First-principles data

When Rh(111) with adsorbed SiN is calculated with rev-vdW-DF2, the shortest bond from adsorbate N to surface Rh is 1.97 Å, the shortest bond from adsorbate Si to surface Rh is 2.40 Å and the N-Si bond length within the adsorbate is 1.81 Å.